Calculations on Mo(CO)6 adsorbed on a full inhibitor layer of 1,3-dimethylimidazol-2-ylidene (bound by IMe → IMe*; 0.9 per nm²) on amorphous Al₂O₃ with 7.2 OH per 100 Å² of surface (1.11 nm² cell) with r2SCAN+rVV10 (remark: one patch of a glass that a learned potential made; the slab has a lower form) yield a shortest distance from the molecule's O to the surface's H of 2.04 angstrom, a height of the precursor Mo atom above the topmost heavy atom of the undisturbed layer of -0.5 angstrom and a net molecular charge in the adsorbed state (Bader partitioning) of -0.05 e.
With r2SCAN+rVV10, we obtain for RuO4 adsorbed on a full inhibitor layer of 1,2,4-triazole (bound by triazole + NH2* → C2H2N3* + NH3; 3.4 per nm²), less one molecule per cell, on amorphous Si₃N₄ surface with 4.3 NH₂ nm⁻² and 4.3 NH nm⁻² (1.16 nm² cell) (remark: one patch of a glass that a learned potential made; the slab has a lower form) a shortest distance from the molecule's O to the surface's H of 2.11 angstrom, a height of the precursor Ru atom above the topmost heavy atom of the undisturbed layer of -0.7 angstrom and a net molecular charge in the adsorbed state (Bader partitioning) of -0.15 e.
With r2SCAN+rVV10, we obtain for W(CO)6 adsorbed on amorphous SiO2 with 4.1 OH per nm² (1.45 nm² cell) (remark: one patch of a glass that a learned potential made; the slab has a lower form) a shortest distance from the molecule's O to the surface's H of 1.90 angstrom and a net molecular charge in the adsorbed state (Bader partitioning) of 0.00 e.
Calculations on dicarbonyl(cyclopentadienyl)(ethyl)ruthenium adsorbed on OH-terminated a-WO₃ (4.1 OH/nm²) as a model for tungsten native oxide (1.46 nm² cell) with r2SCAN+rVV10 (remark: one patch of a glass that a learned potential made) yield a shortest distance from the molecule's O to the surface's H of 1.96 angstrom and a net molecular charge in the adsorbed state (Bader partitioning) of 0.03 e.
Calculations on Mo(CO)6 adsorbed on (111)-oriented TiN terminated by a full monolayer of NH instead of the next plane of nitrogen (0.93 nm² cell) with r2SCAN+rVV10 yield a shortest distance from the molecule's O to the surface's H of 2.45 angstrom and a net molecular charge in the adsorbed state (Bader partitioning) of -0.13 e.
Calculations on tricarbonyl(trimethylenemethane)ruthenium adsorbed on amorphous MoO₃ with 4.1 OH/nm² (model of the native oxide on Mo) (1.46 nm² cell) with r2SCAN+rVV10 (remark: one patch of a glass that a learned potential made) yield a shortest distance from the molecule's O to the surface's H of 2.04 angstrom and a net molecular charge in the adsorbed state (Bader partitioning) of 0.03 e.
Calculations on H2O adsorbed on a full inhibitor layer of aniline (bound by aniline + OH* → C6H6N* + H2O; 4.2 per nm²) on Cu2O(100) with 5.6 bridging OH per nm² (a model of copper's native oxide) (1.43 nm² cell) with r2SCAN+rVV10 yield a shortest distance from the molecule's O to the surface's H of 1.87 angstrom and a net molecular charge in the adsorbed state (Bader partitioning) of -0.04 e.
With r2SCAN+rVV10, we obtain for tris(acetylacetonato)ruthenium adsorbed on amorphous TiO₂ with 4.1 OH per 100 Å² of surface (1.46 nm² cell) (remark: a lower, reacted state exists; one patch of a glass that a learned potential made) a shortest distance from the molecule's O to the surface's H of 1.70 angstrom and a net molecular charge in the adsorbed state (Bader partitioning) of 0.07 e.
Calculations on MoO2Cl2 adsorbed on a full inhibitor layer of (dimethylamino)trimethylsilane (bound by SiMe3(NMe2) + H* → SiC3H9* + C2H7N; 2.5 per nm²) on amorphous HfO₂ with 6.7 OH per 100 Å² of surface (1.19 nm² cell) with r2SCAN+rVV10 (remark: one patch of a glass that a learned potential made) yield a shortest distance from the molecule's O to the surface's H of 1.75 angstrom, a shortest distance from the molecule's Mo to the surface's O of 2.07 angstrom, a height of the precursor Mo atom above the topmost heavy atom of the undisturbed layer of -3.2 angstrom and a net molecular charge in the adsorbed state (Bader partitioning) of -0.25 e.
Calculations on MoO2Cl2 adsorbed on a full inhibitor layer of (dimethylamino)trimethylsilane (bound by SiMe3(NMe2) + H* → SiC3H9* + C2H7N; 2.5 per nm²) on amorphous Si₂N₂O slab bearing NH₂ (1.7 nm⁻²), OH (3.4 nm⁻²) and NH (3.4 nm⁻²) (1.18 nm² cell) with r2SCAN+rVV10 (remark: one patch of a glass that a learned potential made; the slab has a lower form) yield a shortest distance from the molecule's O to the surface's H of 2.20 angstrom, a height of the precursor Mo atom above the topmost heavy atom of the undisturbed layer of 1.3 angstrom and a net molecular charge in the adsorbed state (Bader partitioning) of -0.02 e.
Calculations on tricarbonyl(trimethylenemethane)ruthenium adsorbed on a full inhibitor layer of acetic acid (bound by AcOH + OH* → C2H3O2* + H2O; 3.8 per nm²), less one molecule per cell, on model ruthenium native oxide, disordered RuO₂ on Ru(0001), OH density 3.8 per nm² (1.57 nm² cell) with r2SCAN+rVV10 (remark: one patch of a glass that a learned potential made; the reference layer relaxed to a lower form) yield a shortest distance from the molecule's O to the surface's H of 2.25 angstrom, a height of the precursor Ru atom above the topmost heavy atom of the undisturbed layer of 0.0 angstrom and a net molecular charge in the adsorbed state (Bader partitioning) of 0.00 e.